Crystal & Symmetry & Theory & Ionisation energy [eV] \\
\hline
(001) WCaO$_{4}$ surface & I4$_{1}$/a, #88 & r²SCAN & 7.87 \\
(10-11) Cd$_{2}$SrP$_{2}$ surface & P-3m1, #164 & r²SCAN & 3.94 \\